Simulation summary

Calculations on Ge4SnSiN8 [R3m] (+1% biaxial strain in the (0001) plane) with revPBE yield a mean electron mass of 0.18 m_e.